DFT results

Within r2SCAN meta-GGA, one carbon atom introduced into the amorphous Mo2C structure (mean over cells) (remark: not checked against measurements; a most stable site has a host atom moved to another place, and a lower one may have been missed; exchange with the host's own atoms wasn't searched, and may be easier; a learned potential made the glass) is found to have a zero-point correction to the activation energy of diffusion of -0.02 eV.
one sulfur atom introduced into the amorphous Ti42Si8N50 structure (mean over cells) was studied in r2SCAN meta-GGA (remark: not checked against measurements; the glass itself settled at a site, which makes this unsure; a most stable site has a host atom moved to another place, and a lower one may have been missed; a cell of the glass isn't fully settled; the settled glass's own saddles weren't calculated, which makes the barrier unsure; a site's energy may be too low, if the glass itself settled; a learned potential made the glass), where its zero-point correction to the activation energy of diffusion equals -0.01 eV.